Compound & Space group & Case & Method & Remark & Electron affinity [eV] \\
\hline
Hf3Se5Te & R3 & 2D slab, 2L & DFT (LDA) & doubtful & 5.21 \\
Ga2SeS & P-3m1 & 2D slab, 2L & vdW-DF2 & - & 4.05 \\